crystal, symmetry, method, ΔHf [eV atom⁻¹]
monoclinic RuPtO4, "P21/c, monoclinic", PBEsol, -0.84
orthorhombic Pt3Ir2Al, "Cmmm, orthorhombic", MACE-MPA-0 (machine-learned potential), -0.27